DFT results

According to DFT-LDA, Al2Cu4InScSe8 (space group Amm2) (remark: doubtful: it includes the strain energy of another functional's geometry) has an enthalpy of mixing ΔH_mix from the I-42m end members Cu2ScAlSe4 and Cu2InAlSe4 of 0.198 meV per atom.